Y2NiRh3Ge4 [P-4m2] by DFT-r2SCAN → bulk resistivity times mean free path along the axis where the product is largest 21.6 ×10⁻¹⁶ Ω m², current spin polarisation P 8 %
CaCu2O4 [I41/a] by DFT-r2SCAN → elastic modulus c11 188 GPa, elastic modulus c12 72.0 GPa, elastic modulus c13 92.3 GPa, elastic modulus c33 361 GPa, elastic modulus c44 63.6 GPa, elastic modulus c66 43.1 GPa
NaCaRhH6 [F-43m, no. 216] by r2SCAN shifted to the HSE06 gap → n∞ 1.95, high-frequency dielectric constant ε∞ 3.82, real refractive index (589 nm) 2.00, Abbe no. 27, energy at which direct absorption first reaches 1 per micrometre 5.09 eV, theoretical optical absorption onset relative to Eg 0.89 eV
Ti3Mn2Al3 [Immm, no. 71] by DFT-r2SCAN → n(Ti 3d) per atom summed over filled states 3.0, occupied Ti 3d band center relative to the Fermi level -1.52 eV, n(Mn 3d) per atom summed over filled states 5.8, occupied Mn 3d band center relative to the Fermi level -2.33 eV, n(Al 3p) per atom summed over filled states 2.5, occupied Al 3p band center relative to the Fermi level -2.93 eV
Sc3Sb2Se [Immm, no. 71] by DFT-r2SCAN → elastic modulus c44 32.9 GPa, elastic modulus c55 71.2 GPa, elastic modulus c66 35.0 GPa
NaTlHgCl4 [P21/m] by r2SCAN+rVV10 → hull distance 80 meV per atom, cohesive energy 2.62 eV per atom, D_calc 4.88 g/cm^3, formation energy per atom including spin-orbit coupling -1.236 eV per atom
C8H8Ag2N4O5S [P-1, no. 2] by r2SCAN+rVV10 shifted to the HSE06 gap → n∞ 1.91, high-frequency dielectric constant ε∞ 3.63, real refractive index (589 nm) 2.02, birefringence in the long-wavelength limit 0.468, double refraction for 589 nm light 0.640, energy at which direct absorption first reaches 1 per micrometre 2.48 eV
C18H10Cl2N2O2 [P-1, no. 2] by r2SCAN+rVV10 → bulk-to-shear modulus ratio 2.14, longitudinal wave speed cL 4.16 km/s, S-wave velocity VS 2.23 km/s, vm 2.50 km/s, θD 343 K, glass limit of κ_lat 1.0 W/(m·K)
BaNi2Ga3 [Cmcm, no. 63] by DFT-r2SCAN → bulk resistivity times mean free path along the axis where the product is largest 26.8 ×10⁻¹⁶ Ω m²
BaMgPdZn2 [Imm2, no. 44] by DFT-r2SCAN → bulk modulus 48 GPa
Sr18Co12O35 [P1, no. 1] by r2SCAN+U → electron effective mass mn* (density of states) 13 m_0, effective density of states at the conduction band edge at 300 K 1.1e+21 cm^-3, energy separation to the next conduction band of the same spin 0.04 eV, absolute energy difference between the majority- and minority-spin conduction band edges 0.06 eV, effective mass of holes 2.1 m_0, valence band DOS mass 3.3 m_0
In2GaSnSe6 [C2/c, no. 15] by r2SCAN+rVV10 → bulk resistivity times mean free path along the axis where the product is largest 295 ×10⁻¹⁶ Ω m²
Ag4P3Se4 [P-1, no. 2] by DFT-r2SCAN → formation energy per atom -0.2 eV per atom
MgPt [P4/mmm] by DFT-r2SCAN → volume 15 Å^3/atom
Rb2NpSbTe4 [P2/m, no. 10], 237Np Mössbauer parameters by r2SCAN+rVV10 → δ(Np) relative to NpAl2 23 mm/s
NbV2Mo2 [R-3m] by DFT-r2SCAN → ε1 at 633 nm -3.5, imaginary part of the relative permittivity at 633 nm 31
K2Sm2IrO7 [R-3c, no. 167] by DFT-r2SCAN → average partial charge on potassium by Bader partitioning 0.84 e, average partial charge on samarium by Bader partitioning 2.18 e, average partial charge on iridium by Bader partitioning 2.22 e, average partial charge on oxygen by Bader partitioning -1.18 e
NaAgSe [P4/nmm, no. 129] by DFT-r2SCAN → hull distance 0.0 meV per atom, cohesive energy 2.90 eV per atom, D_calc 5.36 g/cm^3
luzonite-type InGa3P4 by DFT-r2SCAN → bulk-to-shear modulus ratio 1.65, longitudinal wave speed cL 5.86 km/s, S-wave velocity VS 3.39 km/s, vm 3.77 km/s, θD 403 K, glass limit of κ_lat 0.91 W/(m·K)
K2CuCl4·2H2O [P42/mnm] by DFT-r2SCAN → μ_Cu 0.67 μ_B
CrMnPd6 [P4/mmm] by DFT-r2SCAN → Mn NQCC (absolute value) 0.558 MHz, highest NQR transition frequency for Mn 0.168 MHz
C10H15ClCuN2O2S [P-1, no. 2] by r2SCAN+rVV10 → n(N 2p) per atom summed over filled states 3.7, centre of gravity of the occupied N 2p states with respect to the top of the valence band -5.07 eV, n(H 1s) per atom summed over filled states 0.6, centre of gravity of the occupied H 1s states with respect to the top of the valence band -6.10 eV, n(Cu 3d) per atom summed over filled states 9.4, centre of gravity of the occupied Cu 3d states with respect to the top of the valence band -2.40 eV
ZrTi3C2S2 [P3m1, no. 156] by DFT-r2SCAN → DOS at EF 0.21 per eV per atom
LaCo8P5 [Pmmn] by DFT-r2SCAN → bulk modulus 184 GPa
C15 MgZn2 [Fd-3m, no. 227] by DFT-r2SCAN → zz component of the Mg electric-field-gradient tensor in its principal axis system 0.00 ×10²¹ V/m², zz component of the Zn electric-field-gradient tensor in its principal axis system -1.53 ×10²¹ V/m², EFG asymmetry (Zn) 0.00, Zn NQCC (absolute value) 4.51 MHz, highest NQR transition frequency for Zn 1.35 MHz
Sc2Ni3Si2 [Pbam, no. 55] by DFT-r2SCAN → theoretical bandgap 0.0 eV
K4La3NpS8 [R-3m] by r2SCAN+rVV10 shifted to the HSE06 gap → n∞ 2.16, high-frequency dielectric constant ε∞ 4.69, real refractive index (589 nm) 2.38, birefringence in the long-wavelength limit 0.179, double refraction for 589 nm light 0.377, energy at which direct absorption first reaches 1 per micrometre 2.12 eV
C15H13IN2OS [P-1, no. 2] by r2SCAN+rVV10 → mean Bader atomic volume of carbon 10.3 Å3, mean Bader atomic volume of hydrogen 5.9 Å3, mean Bader atomic volume of oxygen 16.8 Å3, mean Bader atomic volume of nitrogen 13.4 Å3, mean Bader atomic volume of sulfur 29.7 Å3, mean Bader atomic volume of iodine 46.7 Å3
BaSr(CN2)I2 [Cm, no. 8] by r2SCAN+rVV10 → formation energy per atom -1.4 eV per atom
Y2TiRuSi2 [P-4m2, no. 115] by DFT-r2SCAN → plasma frequency ωp 3.14 eV, rms band velocity at the Fermi level 3.81 ×10⁵ m/s, λ × ρ0 19.7 ×10⁻¹⁶ Ω m², lowest plasma frequency ωp 2.39 eV, largest intraband plasma frequency 3.45 eV, ρλ along the most favorable axis 16.8 ×10⁻¹⁶ Ω m²
Cs2NpI4Cl2 [C2/m] by r2SCAN+rVV10 shifted to the HSE06 gap → n∞ 1.94, high-frequency dielectric constant ε∞ 3.75, real refractive index (589 nm) 2.03, birefringence in the long-wavelength limit 0.112, double refraction for 589 nm light 0.169, energy at which direct absorption first reaches 1 per micrometre 2.58 eV
LaRhAs2 [Cmcm, no. 63] by DFT-r2SCAN → ε1 at 633 nm 3.5, imaginary part of the relative permittivity at 633 nm 16